First-principles data

ZrTa₂C in Cmmm, No. 65, (110) slab, half a plane of Zr termination above Ta by DFT (r2SCAN) → outward shift δz of outer Zr atoms with respect to mid-slab -0.24 Å
AgMo₆Te₆ in C2/m, No. 12, (001) slab, half a plane of Ag termination above Te by r2SCAN+rVV10 → outward shift δz of outer Ag atoms with respect to mid-slab -0.47 Å
gamma-Ge3N4 in Fd-3m, (111) surface, ending in half a plane of Ge over Ge and 4 N by DFT (r2SCAN) → outward shift δz of outer Ge atoms with respect to mid-slab 0.17 Å
Ni₃AuSi₆ in R3̄m, No. 166, (101̄1) slab, half a plane of Ni termination above Si, Si, Si, Ni and Au by DFT (r2SCAN) → outward shift δz of outer Ni atoms with respect to mid-slab -0.17 Å
K₃La(AsO₄)₂ in P2₁, No. 4, (101̄) slab, O termination above KO₂ by DFT (r2SCAN) → outward shift δz of outer O atoms with respect to mid-slab -0.08 Å
Gd₂Mo₂C₃ in C2/m, No. 12, (311̄) slab, Mo termination above Gd₂C₃ by DFT (r2SCAN) → outward shift δz of outer Mo atoms with respect to mid-slab -0.26 Å
Ge2SiS4 in P21/c, (010) surface, ending in S over 2 S by r2SCAN+rVV10 → outward shift δz of outer S atoms with respect to mid-slab 0.03 Å
V7Al45 in C2/m, (001) surface, ending in half a plane of Al over Al and Al by DFT (r2SCAN) → outward shift δz of outer Al atoms with respect to mid-slab 0.13 Å
LaGa₂ in P6/mmm, No. 191, (101̄0) slab, half a plane of La termination above Ga by DFT (r2SCAN) → outward shift δz of outer La atoms with respect to mid-slab -0.13 Å
Zr₆CN in P3̄1c, No. 163, (21̄1̄2) slab, half a plane of C termination above 2 Zr by DFT (r2SCAN) → outward shift δz of outer C atoms with respect to mid-slab -1.27 Å
Zr6Pd7Al16 in Fm-3m, (100) surface, ending in half a plane of Pd over Zr by DFT (r2SCAN) → outward shift δz of outer Pd atoms with respect to mid-slab -0.38 Å
Ta5N6 in P63/mcm, (0001) surface, ending in half a plane of Ta over 3 N by DFT (r2SCAN) → outward shift δz of outer Ta atoms with respect to mid-slab -0.37 Å